8H-ZnS in P63mc / PBE0@PBE / calculated widest gap near the Fermi level 4.179 eV / calculated gap between filled and empty levels 4.179 eV; vs lab value: band gap = 3.83 eV (8H)
Mg2ZnO3 in P-1, neutral Mg-site vacancy (V_Mg) (site 1 of 2), 24 atoms/cell / PBE (remark: doubtful: the moment doesn't fit the electron count, so bands are partly filled on this k-mesh) / net spin moment of the cell 1.756 μB / largest spin moment on one atom 0.174 μB
Ge3C2S2 in P3 / r2SCAN / density of states within about 0.4 eV of the Fermi level 0.142 states/eV per atom
Ni6AuCu2Sn3 (10-10) in P-3m1, 3.6-Å-thick slab / PBEsol / density of states within about 0.2 eV of the Fermi level 0.629 states/eV per atom
TiMoSi2 in Pmn21 / PET-MAD-S 1.6 (machine-learned potential) (remark: doubtful: it relaxed to a cell whose proportions differ from the given one's by over 8%) / shear modulus (Hill average) 98.20 GPa / Young's modulus (Hill average) 248.1 GPa
InAl2N3 in Cmc21, neutral Al vacancy (site 1 of 2), 24-atom cell / PBE / net spin moment of the cell 2.928 μB / largest spin moment on one atom 0.238 μB
NbVN2 in P3m1 / PBE / density of states within about 0.2 eV of the Fermi level 0.567 states/eV per atom / mean Fermi velocity 2.615 10⁵ m/s
Al2TeSe in P63mc / r2SCAN / calculated widest gap near the Fermi level 1.267 eV / calculated gap between filled and empty levels 1.267 eV
Ga2PAs in Pmc21 / PET-MAD-S 1.6+D3(BJ) (machine-learned potential) / formation energy -0.46 eV per atom
WTiO4 in P21/c, (001) surface, 9.9 Å film / optB88-vdW / ionization energy 5.28 eV
AlIn2GaTe4 in I222 / PET-OMAD-S (machine-learned potential) (remark: doubtful: the cell and its end members may not have kept one structure) / energy of mixing from In3GaTe4 and Al3GaTe4 in the I-42m structure 54.48 meV/atom
NiPt (11-20) in P-6m2, 9.4-Å-thick slab / vdW-DF-cx / calculated band gap 0.00 eV; vs lab value: bulk Pt0.5Ni0.5 (alloy, disordered fcc, Fm-3m): band gap = 0 eV (a metal, no gap)